[RPBE//r2SCAN+rVV10] 5-fold site on the ScF₃(100) surface, ligand transfer F* + In(CH3)3 → CH3* + InF(CH3)2, which hands CH3 to a top Sc atom (originally bonded to 5 F), cell area 1.62 nm² (remark: not checked against measurements; the product has a lower form): overall reaction energy, separated reactants to separated products = 1.92 eV
[PBEsol on rescaled r2SCAN geometries] excess fluorine atom in a-Ru₃₇Ta₃₇N₂₆, in one cell, at the most stable site, with nearby atoms Ta 2.11, Ta 2.20, Ta 2.23, N 2.31, Ta 2.69 Å away, without zero-point energy (remark: not checked against measurements; a learned potential made the glass): incorporation energy per atom at the most stable site (F₂ gas reference) = -2.39 eV
[r²SCAN] Ni solute at the (112̄3)[11̄00] STGB in hcp Ru, replacing Ru, 3.63 solute atoms per nm² (remark: the solute changed the boundary's structure): d_min(Ni-Ru) = 2.46 Å, Bader charge qB of the Ni impurity = 0.01 e, expansion normal to the boundary relative to the clean boundary = -0.09 Å
[rev-vdW-DF2] CH₃ on IrAl(110), Al/Ir-terminated, precovered with CH₃ at 7.8 nm⁻², A = 1.02 nm²: net charge of the adsorbed species by Bader analysis = -0.20 e, adsorption-induced work function change = -0.20 eV, highest harmonic vibrational frequency of the adsorbate = 3090 cm^-1
[ωB97M-V/SMD//B3LYP-D4] Si(OH)₂-O Si-O bond of the ring Si(OH)₂O(SiH₂O) (a strained SiO₂ cluster model) hydrolysed in water, 3 additional explicit water molecules, pure water, associative mechanism (remark: this method missed its lab check; no saddle was found, so a constrained structure stands in for it): Gibbs free energy of TS3 (Si-O bond cleavage) relative to the separated reactants at 25 °C = 30.6 kJ/mol
[LAK with a full core hole on r2SCAN geometries] In-Ga-Zn oxide (amorphous, 1:4:1 metal atomic ratio), O atom (neighbours Ga at 1.84 Å (which has 4 O), Zn at 1.88 Å (4 O), Ga at 1.93 Å (5 O)), melt-quench model no. 4, without defects, 1 eV smearing, energy calibration from the experimental ZnO peak position (remark: such values missed their lab check; a learned potential made the glass): O K-edge XANES onset energy at σ = 0.25 Mb = 532.64 eV, spectral centroid Ec of the oxygen K-edge absorption in the range 528 to 548 eV = 538.85 eV, energy position of peak 1 of 4 in the O K-edge X-ray absorption near-edge structure = 534.1 eV, position of the 2nd of 4 oxygen K-edge absorption peaks = 537.6 eV, photon energy at the 3rd of 4 O K-edge absorption maxima = 540.8 eV, photon energy of the 4th of 4 absorption maxima at the oxygen K edge = 546.3 eV
[DLPNO-CCSD(T)/CBS//B3LYP-D4 plus ωB97M-V/SMD solvation] water-induced Si–Ge bond scission in aqueous SiH₂(GeH₃)-GeH₃ (a molecular model of SiGe), with 1 more explicit water, in pure H2O, direct path bypassing any adduct (remark: this method missed its lab check; ωB97M-V's barriers for Ge and SiGe are far above those from measured etch rates): largest free energy barrier at 25 °C measured from the reactants or any preceding minimum = 153.9 kJ/mol, log10 of the Eyring rate constant per bond (s⁻¹) in pure water at 25 °C = -14.2
[r2SCAN on a learned potential's geometries] excess hydrogen atom in a-W₂C, ensemble average over cells (remark: a learned potential made the glass): mean jump length along the easiest percolating path = 1.6 Å
[rev-vdW-DF2] Ir(C₂H₄)₂(acac) adsorbed on Ir(211) precovered with 5.5 H per nm², 1.82 nm² cell, acac: acetylacetonate: minimum Ir-Ir bond length between adsorbate and surface = 2.72 Å, minimum adsorbate–surface C–Ir distance = 2.20 Å, minimum adsorbate–surface O–Ir distance = 2.05 Å, length of the longest Ir-C bond within the adsorbed species = 2.17 Å, length of the longest C-C bond within the adsorbed species = 1.50 Å, length of the longest Ir-O bond within the adsorbed species = 2.15 Å
[HSE06] beta-Ga2O3 (space group C2/m), Sb on Ga's site, charge +1, spin 1/2, on the Ga site with 6 O at a mean 2.00 Å, about Cs symmetry, nucleus: Ga with 4 O at 1.82 to 1.89 Å, 3.51 Å from the atom with the most spin, mean of 3 alike (remark: this charge is never the stable one; the isotropic part lacks core polarization): gallium-69 hyperfine parameter along the principal axis of weakest coupling = 25.0 MHz, intermediate-magnitude principal value of the ⁶⁹Ga hyperfine tensor = 25.4 MHz, ⁶⁹Ga principal hyperfine coupling constant (largest in magnitude) = 29.1 MHz
[binary-encounter-Bethe (BEB) theory on G0W0 levels//ωB97X-D3(BJ)] gaseous BHEt2, name: diethylborane (remark: not checked against measurements): energy of the electron-impact ionisation cross-section maximum = 71 eV
[HSE06] tetragonal PbTiO₃, point defect Se_O, lattice site of multiplicity 1 and Wyckoff letter b, bonded to 1 Ti, bond lengths averaging 1.76 Å (remark: a further charge may be stable): max. stable charge state q = 6 e, lowest stable defect charge state = 0.00 e
[DD-RSH-CAM] orthorhombic ordered Mg₀.₅Zn₀.₅O (space group Pmc2₁, orthorhombic), point defect Auᵢ, ordered alloy: shortest Au–O separation, defect charge +3 = 1.94 Å, shortest Au–O separation, defect charge +2 = 1.95 Å, shortest Au–O separation, defect charge +1 = 1.96 Å
[r2SCAN molecular dynamics] initially bare Cu(111), after adding 9.1 Cl per nm², one impact of a neutral 15 eV Ar atom, incident along the normal, aimed at a point 0.1 Å from the highest atom, which is Cl, on a line that passes 0.11 Å from Cl 1.6 Å above the top and 1.10 Å from Cu 0.4 Å below the top, slab at 0 K (remark: one trajectory, not a mean): maximum depth d_max of Ar below the topmost host atom (negative above it) = -2.86 Å, projectile–Cl distance of closest approach = 1.76 Å, highest single-atom copper recoil energy in the target = 6.19 eV, highest single-atom chlorine recoil energy in the target = 6.31 eV
[r²SCAN] wurtzite GaN, Ca_Ga-Beᵢ complex, charge +1, C1 but nearly Cs symmetry, local vibrational mode: the 9th highest of 9 found about its light atoms, in a phonon gap (remark: further local modes may be missing): mode kinetic energy fraction on N at 1.67 Å from the defect's Be = 0.32, mode kinetic energy fraction on N at 1.68 Å from the defect's Be = 0.30, proportion of the vibrational mode's kinetic energy localised on the beryllium of the defect = 0.17, mode KE fraction on one Ga (2.31 Å from defect Be) = 0.05, mode KE fraction on one Ga (2.30 Å from defect Be) = 0.04
[LC-ωPBE-D3(BJ)/SMD//B3LYP-D4] cleavage by aqueous HF of the Ti–N bond in a Ti(OH)₃-NHTi(OH)₃ cluster modeling the oxidized surface of titanium nitride, 3 extra explicit H2O, [etchant] = 1 M, incoming ligand coordinates to the metal first (remark: this method missed its lab check; no saddle was found, so a constrained structure stands in for it; includes the metal's uptake of water; the metal may hold too few waters; forms with a further bridge, which can be much lower, were left out): relative free energy of TS2 at 25 °C (Ti-N cleavage, separated reactants taken as zero) = -38.3 kJ/mol
[HISS] O vacancy with added 2 H near the interface of Al₂O₃ on 4H-SiC(0001), 0.8 Å into the a-Al₂O₃ from interface 1, (0001) Si face of 4H-SiC in contact with Al₂O₃ (remark: one site in one model; a lower structure may be missing; the passivant doesn't stay bonded at the defect; not checked against measurements): binding energy (positive if bound) relative to 2 free H atoms (Fermi level at the VBM of 4H-SiC) = 6.45 eV
[rev-vdW-DF2] surface reaction SiCl₂_ad → SiCl_ad + Cl_ad on Si-terminated CoSi₂(111) in the presence of 10.8 coadsorbed O per nm², A = 1.12 nm² (remark: this method missed its lab check on clean surfaces' barriers; the surface itself rearranges; the layer rearranges into a lower form than its reference; an adsorbed state may be short-lived; the layer has a lower arrangement that the search missed; may include a further rebuilding of the surface; only an estimate, as no saddle converged): reverse activation energy relative to the separately adsorbed products = 0.98 eV
[CCSD(T)//ωB97X-D3(BJ)] the gas-phase ligand exchange NbH2F3 + AlH3 → NbH3F2 + AlH2F (remark: not checked against measurements): ΔH_rxn at 298 K = -74.1 kJ/mol
[rev-vdW-DF2] MoOCl₄ adsorbed on Mo(321) with a precoverage of 7.2 CH₃ nm⁻², A = 1.11 nm² (remark: this method missed its lab check on clean surfaces; the layer rearranges into a higher form than its reference, and a lower one may exist; it may split as it lands; the search may have missed a lower arrangement of the layer): adsorption energy penalty vs. the clean surface (positive = weaker binding) = 3.57 eV
[r2SCAN+rVV10] Si(100)-2×1 slab with the dangling bond of every dimer atom saturated by one H, reaction Si-H* + Ta(NMe2)5 → Si-NMe2* + TaH(NMe2)4 (ligand's swap with surface hydrogen), simulation cell of area 1.18 nm² (remark: not checked against measurements): adsorption energy prior to reaction (negative values indicate binding) = -0.80 eV, overall reaction energy ΔE (isolated reactants → isolated products) = 0.12 eV, ΔE (separated reactants → adsorbed products, before desorption) = 0.16 eV, desorption energy E_des of the gaseous product = -0.03 eV
[rev-vdW-DF2] amorphous InGaZnO₄ slab bearing 6.9 OH per square nanometer of surface, band of the Mo-O stretch of OH bonded to Mo (mixed with the bend of OH bonded to Ga; Mo-O stretch of O bonded to Ga and Mo; one mode per cell) at the reacting site after the step O-MoO2Cl* + H2O → O-MoO2(OH)* + HCl (earlier: MoO2Cl2 binds at O-H and loses Cl as HCl), simulation cell of 1.2 nm² (remark: such values missed their lab check in r2SCAN+rVV10; one small patch, and a learned potential made the glass; the product may have lower forms): ν̃_harm = 786 cm^-1
[rev-vdW-DF2] bare Cu2O(111), band of the Hf-Cl stretch of Cl bonded to Hf (mixed with the Cu-O stretch of O bonded to three Cu and Hf; one mode per cell) at the reacting site after the step HfCl4 → HfCl3* + Cl*, 1.2 nm² cell (remark: another termination may be more stable; the product may have lower forms): d_avg of the bonds involved in the stretching mode = 2.355 Å
[PBEsol ΔSCF on r2SCAN+rVV10 geometries] clean Rh(111), surface Rh atom (bonded to H and 9 Rh; level with the adsorbate-free surface's top heavy atom; one of 2 alike) beside the adsorbed product of the step Me* → CH2* + H* (earlier: Me is adsorbed alone), adsorbed at a surface density of 1.01 × 10¹⁴ per cm² (remark: the product may have lower forms): BE(Rh 3d5/2) relative to the Fermi edge with single-line experimental calibration = 306.81 eV, ΔBE(Rh 3d5/2) vs. the substrate peak = -0.41 eV
[DD-RSH-CAM] anatase (TiO₂), point defect Pd_Ti (remark: a further charge may be stable): lowest stable defect charge state = -3 e
[r2SCAN ΔSCF on r2SCAN+rVV10 geometries] clean W(110), Cl atom (bonded to Ta) of intact adsorbed TaCl5, adsorbed at a surface density of 0.88 × 10¹⁴ per cm² (remark: its lab check passed, but had no case like this; partly dissociated, with a bond stretched by over 18%; at best metastable, as a reacted form is lower; a charge-transfer final state, so the main line may lie higher): BE(Cl 2p3/2) relative to the Fermi edge with single-line experimental calibration = 198.27 eV
[r2SCAN+rVV10] hydroxylated α-Al2O3(0001), with 15.3 bridging OH per nm², band of the O-H stretch of weakly hydrogen-bonded OH bonded to two Al (mixed with the O-H stretch of hydrogen-bonded OH bonded to two Al; one mode per cell) at the reacting site after the step O-H* + SiH2Cl2 → O-SiH2Cl* + HCl, 1.4 nm² cell (remark: not checked against measurements; the product may have lower forms): out-of-plane IR intensity per cell = 120 km/mol
[PBEsol + harmonic transition-state theory on rescaled r2SCAN geometries and vibrations] tetragonal TiAlN₂ (space group I4₁/amd, tetragonal), diffusion of interstitial Br, Br on the N site with that N atom displaced, fastest direction, in the (001) plane, 1 bar each of HBr and H₂, dilute limit, no compound formation (remark: not checked against measurements; the small cell strains the interstitial, raising its energy; the small cell strains the saddle, raising its energy; one saddle of the network is mostly a move of host atoms, with an assumed prefactor; a lower path may have been missed): log₁₀[Φ/(atoms m⁻¹ s⁻¹)] at 100 °C = -172.4, log₁₀[Φ/(atoms m⁻¹ s⁻¹)] at 400 °C = -88.4, log₁₀[Φ/(atoms m⁻¹ s⁻¹)] at 800 °C = -49.4
[HSE06] zinc-blende SiGe (space group F-43m), P on Ge's site next to P on Si's site, an ordered alloy, charge +1, spin 1/2, about C3v symmetry, nucleus: Si with 4 Ge at 2.40 Å, 7.95 Å from the atom with the most spin, mean of 3 alike: Voronoi spin population of the atom = 0.014 electrons, site-projected net spin of s character (PAW sphere) = 0.002 electrons, p-orbital spin population in the atom's PAW sphere = 0.004 electrons
[PBEsol on r2SCAN geometries] Sr_i in a-Si:H ([H] = 10 at.%), charge state 0, ground-state site in each structural model, averaged over models (remark: not checked against measurements; a learned potential made the glass; the glass settled further in some cells; this method may prefer other sites): solution energy referenced to bulk Sr = -1.90 eV, E_sol vs. isolated Sr atom = -3.71 eV
[HSE06] wurtzite AlN (space group P63mc), Li on Al's site next to Ti on Al's site, charge -2, spin 1/2, about Cs symmetry, nucleus: Al with 4 N at 1.85 to 1.90 Å, 3.21 Å from the atom with the most spin, mean of 2 alike (remark: the isotropic part lacks core polarization): ²⁷Al isotropic hyperfine coupling constant = 9.01 MHz, ²⁷Al anisotropic hyperfine constant b (A∥ = a + 2b) = 0.86 MHz
[HSE06] zircon (ZrSiO₄), point defect Y_Zr, charge 0, spin 1/2, about C1 symmetry, nucleus: Y with 8 O at 2.22 to 2.39 Å, part of the defect, 4.83 Å from the atom with the most spin (remark: the defect's images may have set the spin's place; the isotropic part lacks core polarization): yttrium-89 principal hyperfine coupling closest to zero = -1.08 MHz, yttrium-89 principal hyperfine coupling of intermediate magnitude = -1.08 MHz, largest-magnitude principal component of A(⁸⁹Y) = -3.17 MHz